Computed values

Cd₃Zn₄Se₇ (R3, rhombohedral), Hg substituting for Cd (Hg_{Cd}), 1 of 6 replaced by r2SCAN+D4 (remark: doubtful: it includes the strain energy of another functional's geometry) -> substitutional energy 1.0 eV
Ta5Mo4 (P-3m1), Nb substituting for Ta (site 3 of 3), 1 in 20 by r²SCAN -> substitutional energy 0.0 eV
ZrAgZn2 (P4/mmm), W substituting for Zr, 1 in 8 by HSE06 (remark: doubtful: it includes the strain energy of another functional's geometry) -> substitutional energy 1.5 eV
plattnerite (PbO₂), Rh substituting for Pb (Rh_{Pb}), 1 of 8 replaced by PBEsol -> substitutional energy 0.7 eV
In₅Ga₃Se₄S₄ (P1, triclinic), Br substituting for Se (Br_{Se}) (site 2 of 4), 1 of 8 replaced by HSE06+D3(BJ) (remark: doubtful: it includes the strain energy of another functional's geometry) -> substitutional energy 1.3 eV
SrPt₄P₆ (C2/c, monoclinic), Si substituting for P (Si_{P}) (site 3 of 3), 1 of 24 replaced by PBEsol -> substitutional energy 0.9 eV
ScVO₄ (C2/c, monoclinic), In substituting for vanadium (In_{V}), 1 of 4 replaced by optPBE-vdW -> substitutional energy 7.1 eV
Fe₃O₄ (Amm2, orthorhombic), Al substituting for Fe (Al_{Fe}) (site 1 of 2), 1 of 18 replaced by r2SCAN+rVV10 (remark: doubtful: it includes the strain energy of another functional's geometry) -> substitutional energy -3.1 eV